{"formula": "KAg₃O₂", "sg": "No. 67", "xc": "DFT-r2SCAN", "density ρ [g/cm³]": 5.01, "E_hull (compound itself excluded from the hull) [meV/atom]": 42, "cohesive energy [eV atom⁻¹]": 3.01}
{"formula": "β′-AgZn", "sg": "No. 221", "xc": "DFT-r2SCAN", "density ρ [g/cm³]": 9.29, "cohesive energy [eV atom⁻¹]": 2.20, "density of states at the Fermi level [per eV per atom]": 0.23}
{"formula": "LiNi₃O₆", "sg": "No. 146", "xc": "DFT-r2SCAN", "density ρ [g/cm³]": 5.41, "E_hull (compound itself excluded from the hull) [meV/atom]": 60, "cohesive energy [eV atom⁻¹]": 4.41, "density of states at the Fermi level [per eV per atom]": 0.22}
{"formula": "BaZnF4", "sg": "I41/a", "xc": "r2SCAN+rVV10", "density ρ [g/cm³]": 4.72, "E_hull (compound itself excluded from the hull) [meV/atom]": 66, "cohesive energy [eV atom⁻¹]": 4.63}
{"formula": "NiAs-type RhBi", "sg": "P63/mmc", "xc": "DFT-r2SCAN", "density ρ [g/cm³]": 12.32, "E_hull (compound itself excluded from the hull) [meV/atom]": -27, "cohesive energy [eV atom⁻¹]": 4.05, "density of states at the Fermi level [per eV per atom]": 0.59, "expt.": "density = 12.65 g/cm³ (pycnometric)"}
{"formula": "BaFeO₂F", "sg": "No. 123", "xc": "DFT-r2SCAN", "density ρ [g/cm³]": 6.15, "E_hull (compound itself excluded from the hull) [meV/atom]": 127, "cohesive energy [eV atom⁻¹]": 5.29}
{"formula": "BaSmRu", "sg": "No. 57", "xc": "DFT-PBEsol", "density ρ [g/cm³]": 7.65, "density of states at the Fermi level [per eV per atom]": 0.65}
{"formula": "K₃Na₂Se₄I", "sg": "No. 194", "xc": "r2SCAN+rVV10", "density ρ [g/cm³]": 3.11, "E_hull (compound itself excluded from the hull) [meV/atom]": 29, "cohesive energy [eV atom⁻¹]": 2.89}